Calculated properties

According to HSE06 hybrid DFT, the (010) surface of Hf2PtAu (P2_1/m) (8.7 Å slab) has an average DOS within approximately ±0.2 eV of the Fermi level of 0.641 states/eV per atom.
According to r2SCAN meta-GGA, yttrium at the strontium position in Sr2Zn4AlSn3 (P-4m2) (substitution level 1/8) has a cell length a of 4.492 angstrom, a lattice parameter c of 11.37 angstrom, a ⟨d⟩ from the doped site to its 16 NNs of 3.498 angstrom and a relative change in volume per atom of -1.040 %.
At the HSE06 hybrid DFT level, the (101) surface of CrPt5 (P4/mmm) (10.6 Å slab) shows a workfunction of 4.98 eV.
According to PET-OMat-S (machine-learned potential), the (100) surface of Ti2NiAl (I4/mmm) (6.2 Å slab) has a surface energy γ of 1.72 J/m².
At the DFT (PBEsol) level, Cu2ZnSnSeTe3 (Cm) shows a lowest optical phonon frequency at Γ (imaginary shown as negative) of 49.88 cm⁻¹.
At the r2SCAN+SOC level, a neutral sulfur vacancy (site 3 of 3) in BaCu2GeS3Se (P1) (relative to the pure elements, supercell of 32 atoms) (remark: doubtful: it includes the strain energy of another functional's geometry) shows a defect formation energy of 1.83 eV.
At the r2SCAN meta-GGA level, Sc substituting for Nd in NdP (Fm-3m) (1 in 16) shows a calculated gap between the highest occupied and lowest unoccupied levels of 0.000 eV.
At the HSE03 level, Sr6RhSb2 (P-62m) shows a calculated E_g of 0.00 eV.
According to vdW-DF2, the (101) surface of La5Ga4Al (P4/mmm) (10.9 Å slab) has an average DOS within approximately ±0.2 eV of the Fermi level of 0.864 states/eV per atom.
According to rVV10, a two-dimensional structure of In3Ga3S2Te4 (Cm) (2-layer) has an ionisation energy of 5.37 eV.
According to DFT (PBEsol), Y3MnAl3SiGe (P-6) has a ΔH_f of -0.66 eV/atom.
At the BEEF-vdW level, Hg substituting for Li in Li2Cu2TeO6 (C2/m) (1 in 8) (remark: doubtful) shows a net spin magnetization integrated over the cell of 0.063 Bohr magnetons and a largest on-site spin moment of 0.519 Bohr magnetons.
According to r2SCAN meta-GGA, the (10-10) surface of Rb2NaP (P6_3/mmc) (9.1 Å slab) has an ionisation energy of 2.10 eV.
According to HSEsol+SOC, lead at the tantalum position in D022 TaAl3 (substitution level 1/9) has an average DOS within approximately ±0.4 eV of the Fermi level of 0.218 states/eV per atom.
At the DD-r2SCANH level, M'-GdTaO4 (remark: doubtful: the step to a band edge, which was taken from another method's bands, may not hold here) shows a calculated largest eigenvalue gap in the neighborhood of the Fermi level of 6.319 eV and a calculated gap between the highest occupied and lowest unoccupied levels of 6.319 eV.
According to r2SCAN meta-GGA, Hf substituting for Ti (5-fold site) in Ti2Ge (P4/nmm) (1 in 16) has a substitution energy of -0.18 eV.